| formula | symmetry | case | method | remark | result |
|---|---|---|---|---|---|
| near-interfacial V_O defect with one N atom added, a-HfO2 on a-InGa3Zn2O8 | - | 1.4 Å into the a-InGa3Zn2O8 from interface 1 | r2SCAN meta-GGA | one site in one model; the glass itself may hold the carrier; the passivant doesn't stay bonded at the defect; includes a wider rearrangement of the stack; its depth differs with its charge; the same calculation in HSE06 missed its lab check | (+5/+4) charge transition level above the a-InGa3Zn2O8 VBM 1.37 eV; (+4/+1) charge transition level above the a-InGa3Zn2O8 VBM 1.65 eV |
| beta-Si3N4 | P6_3/m | interstitial H atom paired with an Al substitutional on Si, spin-polarized, total moment 0 μB at charge state 0 and 1 μB at charge state -1, not the lowest-energy structure but a metastable one at charge state 0 | HISS | a lower electronic state was found; one charge is never the lowest (negative U); one vibration describes it poorly; such values missed their lab check | HR factor, q = 0, starting at the q = -1 geometry 16; accepting-mode phonon energy ħΩ for charge state 0, along the 0/-1 configuration coordinate 347 meV; accepting-mode phonon energy ħΩ for charge state -1, along the 0/-1 configuration coordinate 64 meV |
| Ru2Al3 | I4/mmm | unsupported Ø 1.09 nm nanowire with [110] axial orientation, made, 30 atoms per unit cell, composition Al18Ru12, T = 300 K, transport along the wire axis | RPBE on rescaled r2SCAN geometries | not checked against measurements; functionals differ widely on its moments; its moments gain little, and may vanish with more k-points | ballistic Landauer conductance 4.97 G₀; conductance per unit cross-section in the ballistic limit 0.403 ×10¹⁵ S/m²; conductance per unit cross section relative to bulk in the ballistic limit 0.805; σ/σ_bulk in the constant relaxation time approximation with τ = τ_bulk 0.368 |
| HfO2 | Pca2_1 | O vacancy defect paired with a Ti substitutional on Hf, charge +1, spin 1/2, on the O site with 4 Hf at a mean 2.18 Å, about C1 symmetry, nucleus: O with 2 Hf at 2.03 to 2.09 Å and 1 Ti at 2.04 Å, 2.04 Å from the atom with the most spin | r2SCAN on HSE06 geometries | the electron may be partly the host's own; in a test radical the isotropic part was over 25% off the all-electron value | isotropic part of the ¹⁷O hyperfine tensor -0.38 MHz; ¹⁷O anisotropic hfi parameter (A∥ − a)/2 -2.19 MHz |